DFT results

formula  space group  functional  ρ [g cm⁻³]  average distance from each atom to its closest neighbor [Å]  cell parameter a [Å]  c-axis lattice parameter [Å]  mean bond length between the Zn site and its 6 nearest neighbours [Å]
ZnSn4SeTe4  I4mm  PBE  6.177  2.970  4.435  30.87  3.044